Relaxed structures from a DFT study of Ta at the Σ5 (001) twist grain boundary in fcc Ir

They can include metastable forms and reference structures, such as a clean host or a free molecule. Learned potentials proposed many of the starting structures, and made any amorphous part.

A periodic cell (Ir139Ta), relaxed in r2SCAN with the first 20 atoms held:
140
Lattice="6.0794 6.0794 0 -6.0794 6.0794 0 -1.2228 -2.4329 27.4378" pbc="T T T"
Ir -0.001 0.001 0.864
Ir -0.001 6.08 0.864
Ir -1.23 2.445 1.172
Ir 1.23 3.635 1.172
Ir -2.444 4.85 1.172
Ir 3.635 4.849 1.172
Ir -3.634 7.31 1.171
Ir 2.445 7.31 1.171
Ir -1.23 8.524 1.172
Ir 1.23 9.714 1.172
Ir -1.815 -0.624 26.271
Ir -0.621 1.839 26.271
Ir -3.026 3.052 26.274
Ir 3.053 3.052 26.274
Ir -5.492 4.243 26.271
Ir 0.587 4.243 26.271
Ir -1.815 5.455 26.271
Ir -0.621 7.919 26.271
Ir -4.259 6.686 26.572
Ir 1.82 6.686 26.572
Ir 0.606 1.81 2.998
Ir -3.039 3.04 3.037
Ir 3.04 3.04 3.038
Ir -0.604 4.268 2.999
Ir -4.266 5.474 3
Ir 1.812 5.473 2.999
Ir -1.81 6.686 2.999
Ir 4.268 6.686 3
Ir 0.606 7.891 2.999
Ir -0.604 10.348 2.999
Ir 0.001 0.001 4.935
Ir -1.203 2.433 4.935
Ir 1.206 3.645 4.936
Ir -2.432 4.875 4.935
Ir 3.646 4.875 4.936
Ir 0.001 6.079 4.934
Ir -3.642 7.284 4.936
Ir 2.434 7.285 4.935
Ir -1.204 8.514 4.936
Ir 1.206 9.726 4.935
Ir 0.624 1.821 6.855
Ir -3.038 3.04 6.85
Ir 3.041 3.04 6.856
Ir -0.622 4.256 6.857
Ir -4.256 5.457 6.857
Ir 1.822 5.457 6.856
Ir -1.819 6.702 6.855
Ir 4.258 6.702 6.856
Ir 0.624 7.903 6.856
Ir -0.621 10.338 6.856
Ir 0.002 0 8.774
Ir -1.203 2.432 8.777
Ir 1.205 3.645 8.777
Ir -2.431 4.875 8.776
Ir 3.647 4.876 8.778
Ir 0.001 6.079 8.774
Ir -3.644 7.282 8.778
Ir 2.434 7.284 8.776
Ir -1.202 8.513 8.778
Ir 1.206 9.726 8.777
Ir -1.807 0.623 10.701
Ir 0.605 1.81 10.718
Ir -3.038 3.039 10.677
Ir 3.042 3.039 10.677
Ir -0.621 4.272 10.702
Ir -4.269 5.456 10.7
Ir 1.812 5.475 10.717
Ir -1.809 6.683 10.717
Ir 0.625 7.888 10.702
Ir -0.602 10.35 10.718
Ir 1.241 3.641 12.532
Ir -2.444 4.848 12.549
Ir 3.642 4.839 12.532
Ir -3.636 7.319 12.533
Ir -1.235 8.519 12.532
Ir -1.227 2.446 12.55
Ir -4.846 3.635 12.551
Ir 2.45 7.309 12.551
Ir 0.004 -0.002 12.863
Ir 0.005 6.078 12.864
Ir -3.046 3.041 14.592
Ta 3.034 3.041 14.644
Ir -0.582 1.836 14.892
Ir -5.511 4.243 14.891
Ir 0.589 4.275 14.888
Ir -1.841 5.507 14.886
Ir 4.271 5.484 14.886
Ir -4.282 6.676 14.886
Ir 1.829 6.653 14.884
Ir -0.604 7.883 14.89
Ir -2.432 1.223 16.723
Ir 1.236 2.435 16.721
Ir -1.232 3.655 16.719
Ir 2.427 4.841 16.724
Ir -3.661 4.856 16.724
Ir -2.441 7.315 16.725
Ir 1.223 8.503 16.722
Ir -1.246 9.723 16.718
Ir -0.004 0.002 16.764
Ir -0.005 6.081 16.764
Ir -1.843 -0.605 18.66
Ir -0.63 1.823 18.677
Ir -3.046 3.039 18.658
Ir 3.034 3.039 18.666
Ir 0.6 4.243 18.661
Ir -5.459 4.255 18.677
Ir -1.83 5.455 18.677
Ir -4.247 6.685 18.668
Ir 1.819 6.703 18.684
Ir -0.61 7.915 18.661
Ir -0.003 -0.007 20.591
Ir -2.433 1.224 20.588
Ir -4.876 2.424 20.589
Ir 1.205 2.421 20.583
Ir -1.221 3.653 20.582
Ir -3.65 4.864 20.588
Ir 2.425 4.863 20.582
Ir -0.004 6.071 20.593
Ir -2.429 7.305 20.582
Ir -1.223 9.736 20.575
Ir -1.825 -0.598 22.507
Ir -0.615 1.816 22.506
Ir -3.055 3.043 22.506
Ir 3.025 3.042 22.499
Ir -5.464 4.249 22.506
Ir 0.615 4.252 22.506
Ir -1.829 5.483 22.506
Ir -4.26 6.688 22.511
Ir 1.823 6.687 22.511
Ir -0.614 7.893 22.507
Ir 0.008 0.001 24.449
Ir -2.448 1.214 24.445
Ir -4.865 2.421 24.444
Ir 1.214 2.423 24.441
Ir -1.221 3.647 24.403
Ir -3.652 4.873 24.442
Ir 2.429 4.873 24.44
Ir 0.008 6.08 24.45
Ir -2.45 7.295 24.444
Ir -1.222 9.725 24.401

A periodic cell (Ir139Ta), relaxed in r2SCAN with the first 20 atoms held:
140
Lattice="6.0794 6.0794 0 -6.0794 6.0794 0 -1.2228 -2.4329 27.4378" pbc="T T T"
Ir -0.001 0.001 0.864
Ir -0.001 6.08 0.864
Ir -1.23 2.445 1.172
Ir 1.23 3.635 1.172
Ir -2.444 4.85 1.172
Ir 3.635 4.849 1.172
Ir -3.634 7.31 1.171
Ir 2.445 7.31 1.171
Ir -1.23 8.524 1.172
Ir 1.23 9.714 1.172
Ir -1.815 -0.624 26.271
Ir -0.621 1.839 26.271
Ir -3.026 3.052 26.274
Ir 3.053 3.052 26.274
Ir -5.492 4.243 26.271
Ir 0.587 4.243 26.271
Ir -1.815 5.455 26.271
Ir -0.621 7.919 26.271
Ir -4.259 6.686 26.572
Ir 1.82 6.686 26.572
Ir 0.606 1.81 2.997
Ir -3.039 3.04 3.037
Ir 3.04 3.04 3.037
Ir -0.605 4.265 3.002
Ir -4.263 5.473 3.002
Ir 1.812 5.474 2.999
Ir -1.809 6.686 2.999
Ir 4.265 6.686 3.002
Ir 0.607 7.894 3.001
Ir -0.604 10.349 2.998
Ir 0.001 0.001 4.937
Ir -1.202 2.432 4.937
Ir 1.207 3.644 4.94
Ir -2.431 4.877 4.936
Ir 3.646 4.874 4.94
Ir 0.001 6.08 4.936
Ir -3.643 7.286 4.94
Ir 2.433 7.283 4.937
Ir -1.205 8.515 4.939
Ir 1.205 9.728 4.937
Ir -0.636 4.267 6.843
Ir -4.266 5.442 6.843
Ir 4.27 6.717 6.842
Ir 0.64 7.892 6.842
Ir 0.627 1.822 6.862
Ir -3.038 3.04 6.861
Ir 3.041 3.04 6.858
Ir 1.824 5.454 6.862
Ir -1.82 6.705 6.861
Ir -0.624 10.337 6.862
Ir 0.002 0 8.777
Ir -1.201 2.426 8.776
Ir 1.215 3.64 8.788
Ir -2.425 4.877 8.777
Ir 3.641 4.866 8.788
Ir 0.002 6.08 8.776
Ir -3.639 7.293 8.788
Ir 2.429 7.282 8.777
Ir -1.211 8.519 8.788
Ir 1.205 9.732 8.777
Ir -1.847 0.591 10.71
Ir 0.62 1.795 10.738
Ir -3.037 3.039 10.67
Ta 3.043 3.039 10.728
Ir -0.587 4.231 10.71
Ir -4.228 5.489 10.71
Ir 1.797 5.461 10.736
Ir -1.794 6.698 10.736
Ir 0.593 7.929 10.711
Ir -0.616 10.365 10.738
Ir -1.243 2.421 12.543
Ir -4.829 3.66 12.543
Ir -2.421 4.831 12.543
Ir 2.428 7.327 12.545
Ir 1.19 3.63 12.568
Ir 3.63 4.893 12.567
Ir -3.623 7.265 12.569
Ir -1.181 8.53 12.569
Ir 0.006 -0.001 12.857
Ir 0.004 6.077 12.854
Ir -3.045 3.04 14.604
Ir 3.035 3.04 14.58
Ir -0.597 1.811 14.89
Ir -5.497 4.266 14.887
Ir 0.603 4.278 14.921
Ir -1.815 5.492 14.884
Ir 4.275 5.472 14.918
Ir -4.287 6.688 14.916
Ir 1.804 6.668 14.883
Ir -0.617 7.879 14.922
Ir -2.436 1.229 16.721
Ir 1.224 2.437 16.733
Ir -1.238 3.65 16.716
Ir -3.657 4.849 16.721
Ir 2.432 4.855 16.735
Ir -2.445 7.302 16.735
Ir 1.229 8.507 16.719
Ir -1.232 9.721 16.73
Ir -0.004 0.001 16.769
Ir -0.004 6.08 16.769
Ir -1.839 -0.603 18.666
Ir -0.611 1.834 18.662
Ir -3.046 3.039 18.657
Ir 3.034 3.039 18.663
Ir -5.478 4.244 18.662
Ir 0.599 4.246 18.666
Ir -1.841 5.474 18.663
Ir -4.251 6.682 18.673
Ir 1.83 6.684 18.67
Ir -0.608 7.912 18.666
Ir -0.003 -0.008 20.593
Ir -2.43 1.226 20.585
Ir -4.874 2.423 20.586
Ir 1.204 2.422 20.586
Ir -1.223 3.655 20.578
Ir -3.653 4.862 20.585
Ir 2.426 4.863 20.586
Ir -0.003 6.072 20.593
Ir -2.429 7.304 20.585
Ir -1.221 9.735 20.579
Ir -1.827 -0.598 22.507
Ir -0.615 1.813 22.508
Ir -3.055 3.042 22.5
Ir 3.024 3.042 22.5
Ir -5.464 4.252 22.507
Ir 0.615 4.251 22.506
Ir -1.826 5.482 22.507
Ir -4.258 6.688 22.511
Ir 1.82 6.688 22.512
Ir -0.615 7.894 22.506
Ir 0.008 0.001 24.448
Ir -2.45 1.215 24.445
Ir -4.865 2.423 24.442
Ir 1.215 2.423 24.443
Ir -1.221 3.645 24.402
Ir -3.651 4.873 24.441
Ir 2.428 4.874 24.441
Ir 0.008 6.081 24.447
Ir -2.45 7.295 24.445
Ir -1.221 9.725 24.401

A periodic cell (Ir139Ta), relaxed in r2SCAN with the first 20 atoms held:
140
Lattice="6.0794 6.0794 0 -6.0794 6.0794 0 -1.2228 -2.4329 27.4378" pbc="T T T"
Ir -0.001 0.001 0.864
Ir -0.001 6.08 0.864
Ir -1.23 2.445 1.172
Ir 1.23 3.635 1.172
Ir -2.444 4.85 1.172
Ir 3.635 4.849 1.172
Ir -3.634 7.31 1.171
Ir 2.445 7.31 1.171
Ir -1.23 8.524 1.172
Ir 1.23 9.714 1.172
Ir -1.815 -0.624 26.271
Ir -0.621 1.839 26.271
Ir -3.026 3.052 26.274
Ir 3.053 3.052 26.274
Ir -5.492 4.243 26.271
Ir 0.587 4.243 26.271
Ir -1.815 5.455 26.271
Ir -0.621 7.919 26.271
Ir -4.259 6.686 26.572
Ir 1.82 6.686 26.572
Ir 0.602 1.809 2.999
Ir -3.043 3.043 3.04
Ir 3.038 3.041 3.039
Ir -0.608 4.267 2.996
Ir -4.27 5.473 3
Ir 1.811 5.47 3.002
Ir -1.811 6.686 3
Ir 4.267 6.686 3.001
Ir 0.603 7.889 2.999
Ir -0.607 10.348 3
Ir -0.006 0 4.944
Ir -1.213 2.434 4.939
Ir 1.199 3.641 4.937
Ir -2.438 4.877 4.937
Ir 3.642 4.873 4.94
Ir -0.002 6.077 4.938
Ir -3.649 7.284 4.936
Ir 2.432 7.281 4.935
Ir -1.208 8.512 4.941
Ir 1.199 9.724 4.941
Ir 0.625 1.836 6.847
Ir -3.032 3.028 6.845
Ir 1.798 5.465 6.848
Ir -1.839 6.68 6.841
Ir 3.036 3.041 6.865
Ir -0.628 4.254 6.862
Ir -4.268 5.455 6.861
Ir 4.253 6.699 6.864
Ir 0.612 7.901 6.862
Ir -0.629 10.336 6.862
Ir -0.015 -0.009 8.781
Ir -1.22 2.43 8.787
Ir 1.192 3.639 8.781
Ir -2.446 4.88 8.779
Ir 3.644 4.866 8.787
Ir -0.006 6.079 8.779
Ir -3.656 7.282 8.786
Ir 2.426 7.281 8.787
Ir -1.209 8.518 8.783
Ir 1.192 9.725 8.774
Ir -1.828 0.599 10.734
Ir 0.569 1.78 10.726
Ir 3.032 3.035 10.679
Ir -3.073 3.071 10.683
Ir -0.619 4.264 10.719
Ir 1.817 5.448 10.725
Ir -4.284 5.465 10.725
Ir -1.796 6.7 10.721
Ir 0.594 7.904 10.725
Ta -0.635 10.357 10.801
Ir 1.204 3.616 12.548
Ir -3.653 7.305 12.545
Ir -1.257 2.453 12.557
Ir -4.836 3.628 12.568
Ir 3.575 4.843 12.589
Ir -2.447 4.858 12.556
Ir 2.432 7.321 12.55
Ir -1.268 8.475 12.567
Ir -0.009 0.021 12.839
Ir 0.009 6.075 12.861
Ir -3.006 3.038 14.628
Ir 3.046 3.04 14.603
Ir -0.59 1.815 14.902
Ir -5.472 4.278 14.896
Ir 0.602 4.276 14.892
Ir -1.795 5.493 14.89
Ir 4.29 5.49 14.896
Ir -4.263 6.68 14.892
Ir 1.82 6.673 14.889
Ir -0.574 7.901 14.909
Ir -2.424 1.227 16.727
Ir 1.24 2.436 16.722
Ir -1.218 3.652 16.72
Ir -3.639 4.86 16.723
Ir 2.44 4.855 16.724
Ir -2.423 7.308 16.724
Ir 1.244 8.517 16.724
Ir -1.218 9.732 16.721
Ir 0.017 0.008 16.767
Ir 0.013 6.084 16.765
Ir -1.829 -0.601 18.661
Ir -0.6 1.838 18.663
Ir -3.035 3.043 18.658
Ir 3.046 3.043 18.657
Ir -5.467 4.249 18.661
Ir 0.612 4.248 18.661
Ir -1.827 5.477 18.662
Ir -4.236 6.688 18.67
Ir 1.842 6.688 18.669
Ir -0.599 7.916 18.66
Ir 0.006 -0.005 20.59
Ir -2.422 1.228 20.584
Ir -4.867 2.425 20.585
Ir 1.214 2.425 20.584
Ir -1.212 3.658 20.577
Ir -3.643 4.866 20.584
Ir 2.438 4.867 20.585
Ir 0.006 6.074 20.59
Ir -2.422 7.307 20.583
Ir -1.212 9.736 20.576
Ir -1.819 -0.595 22.506
Ir -0.608 1.816 22.506
Ir -3.049 3.045 22.499
Ir 3.031 3.044 22.499
Ir -5.458 4.254 22.506
Ir 0.622 4.254 22.506
Ir -1.82 5.483 22.506
Ir -4.253 6.69 22.511
Ir 1.827 6.69 22.51
Ir -0.608 7.895 22.506
Ir 0.011 0.002 24.446
Ir -2.446 1.216 24.443
Ir -4.861 2.423 24.442
Ir 1.218 2.423 24.442
Ir -1.218 3.647 24.401
Ir -3.648 4.875 24.441
Ir 2.432 4.874 24.44
Ir 0.011 6.081 24.447
Ir -2.446 7.296 24.444
Ir -1.218 9.726 24.401

A periodic cell (Ir139Ta), relaxed in r2SCAN with the first 20 atoms held:
140
Lattice="6.0794 6.0794 0 -6.0794 6.0794 0 -1.2228 -2.4329 27.4378" pbc="T T T"
Ir -0.001 0.001 0.864
Ir -0.001 6.08 0.864
Ir -1.23 2.445 1.172
Ir 1.23 3.635 1.172
Ir -2.444 4.85 1.172
Ir 3.635 4.849 1.172
Ir -3.634 7.31 1.171
Ir 2.445 7.31 1.171
Ir -1.23 8.524 1.172
Ir 1.23 9.714 1.172
Ir -1.815 -0.624 26.271
Ir -0.621 1.839 26.271
Ir -3.026 3.052 26.274
Ir 3.053 3.052 26.274
Ir -5.492 4.243 26.271
Ir 0.587 4.243 26.271
Ir -1.815 5.455 26.271
Ir -0.621 7.919 26.271
Ir -4.259 6.686 26.572
Ir 1.82 6.686 26.572
Ir 0.606 1.81 2.999
Ir -3.036 3.044 3.04
Ir 3.04 3.043 3.039
Ir -0.605 4.273 2.999
Ir -4.267 5.476 3.002
Ir 1.811 5.478 3.001
Ir -1.811 6.689 3
Ir 4.268 6.689 2.997
Ir 0.606 7.893 3
Ir -0.607 10.349 3.001
Ir -0.002 0.004 4.937
Ir -1.202 2.44 4.938
Ir 1.204 3.652 4.935
Ir -2.434 4.883 4.941
Ir 3.642 4.883 4.937
Ir 0 6.087 4.943
Ir -3.645 7.291 4.941
Ir 2.436 7.294 4.938
Ir -1.206 8.52 4.941
Ir 1.202 9.731 4.937
Ir 0.602 1.842 6.842
Ir -3.051 3.035 6.845
Ir 1.838 5.458 6.846
Ir -0.614 10.362 6.849
Ir 3.042 3.047 6.866
Ir -0.625 4.271 6.862
Ir -4.257 5.47 6.864
Ir -1.821 6.71 6.862
Ir 4.256 6.71 6.86
Ir 0.62 7.908 6.863
Ir 0.001 0.01 8.779
Ir -1.198 2.447 8.778
Ir 1.204 3.658 8.786
Ir -2.433 4.892 8.774
Ir 3.638 4.891 8.782
Ir -0.007 6.097 8.782
Ir -3.641 7.293 8.783
Ir 2.431 7.303 8.787
Ir -1.213 8.517 8.785
Ir 1.203 9.736 8.787
Ir -1.816 0.623 10.717
Ir 0.622 1.8 10.722
Ir -3.006 3.078 10.683
Ir 3.039 3.051 10.679
Ir -0.613 4.288 10.725
Ir -4.255 5.489 10.723
Ir 1.782 5.514 10.724
Ir 0.601 7.914 10.734
Ir -0.629 10.346 10.727
Ta -1.799 6.719 10.8
Ir -4.835 3.656 12.55
Ir 1.228 3.661 12.543
Ir 3.615 4.88 12.547
Ir -1.217 2.448 12.556
Ir -2.454 4.841 12.567
Ir 2.457 7.343 12.559
Ir -3.679 7.353 12.569
Ir -1.232 8.588 12.591
Ir 0.025 6.089 12.838
Ir 0.003 -0.001 12.86
Ir -3.046 3.001 14.628
Ir 3.032 3.027 14.604
Ir -0.596 1.789 14.894
Ir -5.493 4.249 14.893
Ir 0.594 4.254 14.896
Ir -1.805 5.466 14.895
Ir 4.272 5.471 14.891
Ir -4.265 6.643 14.903
Ir 1.809 6.661 14.896
Ir -0.601 7.863 14.901
Ir -2.434 1.208 16.726
Ir 1.228 2.414 16.721
Ir -1.228 3.631 16.718
Ir -3.648 4.833 16.727
Ir 2.429 4.837 16.725
Ir -2.434 7.287 16.727
Ir 1.225 8.495 16.725
Ir -1.233 9.71 16.719
Ir -0.001 -0.018 16.765
Ir 0.003 6.058 16.768
Ir -1.839 -0.617 18.661
Ir -0.609 1.818 18.661
Ir -3.043 3.026 18.658
Ir 3.037 3.025 18.657
Ir -5.476 4.232 18.662
Ir 0.606 4.229 18.663
Ir -1.837 5.462 18.661
Ir -4.248 6.672 18.668
Ir 1.833 6.673 18.671
Ir -0.607 7.9 18.661
Ir -0.001 -0.018 20.591
Ir -2.428 1.214 20.584
Ir -4.872 2.413 20.585
Ir 1.207 2.413 20.584
Ir -1.219 3.645 20.576
Ir -3.65 4.854 20.584
Ir 2.43 4.853 20.584
Ir -0.001 6.062 20.59
Ir -2.429 7.294 20.583
Ir -1.219 9.723 20.578
Ir -1.824 -0.605 22.505
Ir -0.613 1.807 22.506
Ir -3.053 3.035 22.499
Ir 3.026 3.035 22.499
Ir -5.462 4.245 22.506
Ir 0.617 4.245 22.505
Ir -1.825 5.475 22.505
Ir -4.258 6.681 22.51
Ir 1.823 6.681 22.51
Ir -0.613 7.886 22.506
Ir 0.009 -0.002 24.447
Ir -2.449 1.212 24.444
Ir -4.864 2.418 24.442
Ir 1.216 2.419 24.442
Ir -1.22 3.642 24.401
Ir -3.65 4.869 24.44
Ir 2.429 4.869 24.44
Ir 0.008 6.077 24.446
Ir -2.449 7.291 24.444
Ir -1.221 9.722 24.401

A slab (Ir139Ta), relaxed in r2SCAN with the first 20 atoms held:
140
Lattice="6.0794 6.0794 0 -6.0794 6.0794 0 0 0 38.07" pbc="T T F"
Ir -0.622 1.843 17.868
Ir -3.026 3.053 17.868
Ir 3.053 3.053 17.868
Ir 0.588 4.247 17.868
Ir -1.816 5.457 17.868
Ir 4.263 5.458 17.868
Ir -0.622 7.922 17.868
Ir 0.588 10.327 17.868
Ir -4.258 6.689 18.172
Ir 1.821 6.69 18.172
Ir -1.219 3.65 19.899
Ir -1.219 9.73 19.899
Ir 0.013 1.208 20.204
Ir 2.418 2.418 20.204
Ir -4.856 4.882 20.204
Ir 1.223 4.883 20.204
Ir -2.451 6.092 20.204
Ir 3.628 6.093 20.204
Ir 0.013 7.287 20.204
Ir 2.418 8.497 20.204
Ir -0.577 1.846 6.497
Ir 3.028 3.052 6.457
Ir 0.584 4.288 6.497
Ir -1.861 5.455 6.497
Ir 4.259 5.483 6.457
Ir -4.259 6.69 6.496
Ir 1.82 6.69 6.496
Ir -0.618 7.897 6.457
Ir 3.056 9.091 6.497
Ir 0.613 10.328 6.457
Ta -1.219 9.73 8.224
Ir 0.003 0.006 8.307
Ir 1.242 2.467 8.307
Ir -1.219 3.65 8.316
Ir -3.681 4.833 8.307
Ir 2.424 4.877 8.309
Ir -0.037 6.108 8.306
Ir -2.442 7.294 8.307
Ir 3.678 7.271 8.305
Ir 1.217 8.503 8.309
Ir -0.603 1.826 10.247
Ir 3.042 3.047 10.245
Ir 0.605 4.268 10.247
Ir -1.835 5.474 10.247
Ir 4.256 5.467 10.245
Ir -0.615 7.913 10.245
Ir 3.036 9.112 10.247
Ir 0.599 10.333 10.245
Ir -4.259 6.69 10.251
Ir 1.82 6.69 10.252
Ir 1.192 2.424 12.191
Ir -1.219 3.65 12.165
Ir -3.631 4.877 12.191
Ir 2.439 4.866 12.175
Ir 0.007 6.061 12.191
Ir -2.437 7.308 12.175
Ir 3.634 7.319 12.191
Ir 1.202 8.513 12.175
Ir -1.219 9.73 12.167
Ir -0.002 12.151 12.175
Ir -0.611 1.817 14.095
Ir 3.026 3.045 14.094
Ir 0.615 4.258 14.095
Ir -1.827 5.483 14.095
Ir 4.255 5.483 14.093
Ir -4.259 6.69 14.101
Ir 1.82 6.69 14.101
Ir -0.614 7.897 14.093
Ir 3.026 9.122 14.095
Ir 0.615 10.334 14.094
Ir 1.214 2.426 16.034
Ir -1.219 3.65 15.996
Ir -3.652 4.874 16.034
Ir 2.427 4.876 16.035
Ir -6.071 6.083 16.036
Ir 0.005 6.083 16.035
Ir -2.447 7.296 16.036
Ir 3.636 7.297 16.035
Ir 1.214 8.504 16.035
Ir -1.219 9.73 15.997
Ir -1.825 1.838 22.036
Ir 0.594 3.043 22.036
Ir -3.033 4.258 22.036
Ir 3.046 4.258 22.036
Ir -0.613 5.462 22.036
Ir -1.825 7.918 22.035
Ir 0.595 9.122 22.036
Ir -0.613 11.542 22.035
Ir -4.259 6.69 22.077
Ir 1.821 6.69 22.077
Ir -0.014 1.216 23.976
Ir 2.426 2.445 23.976
Ir -1.219 3.65 23.971
Ir 1.215 4.856 23.976
Ir -2.425 6.085 23.976
Ir 3.655 6.085 23.976
Ir -0.014 7.295 23.976
Ir 2.426 8.524 23.976
Ir -1.219 9.73 23.971
Ir 1.215 10.935 23.976
Ir 0.604 3.035 25.891
Ir -3.042 4.265 25.891
Ir 3.038 4.265 25.891
Ir -0.604 5.473 25.892
Ir -4.259 6.69 25.899
Ir 1.821 6.69 25.899
Ir -1.834 7.907 25.891
Ir 4.245 7.907 25.892
Ir 0.604 9.115 25.891
Ir -0.604 11.552 25.891
Ir -0.004 1.219 27.821
Ir 2.429 2.435 27.821
Ir -1.219 3.65 27.815
Ir 1.212 4.866 27.821
Ir -2.435 6.082 27.821
Ir 3.645 6.082 27.821
Ir -0.004 7.298 27.821
Ir 2.429 8.514 27.821
Ir -1.219 9.73 27.815
Ir 1.212 10.945 27.821
Ir -1.825 1.827 29.76
Ir 0.604 3.044 29.76
Ir -3.042 4.256 29.76
Ir 3.037 4.256 29.76
Ir -0.613 5.474 29.76
Ir 5.466 5.474 29.76
Ir -4.259 6.69 29.762
Ir 1.821 6.69 29.762
Ir -1.825 7.906 29.76
Ir 0.604 9.124 29.76
Ir -0.002 1.218 31.576
Ir 2.428 2.434 31.576
Ir -1.219 3.65 31.578
Ir -4.866 4.866 31.576
Ir 1.213 4.866 31.576
Ir -2.436 6.083 31.576
Ir 3.644 6.082 31.576
Ir -0.003 7.298 31.576
Ir 2.428 8.514 31.576
Ir -1.219 9.73 31.578
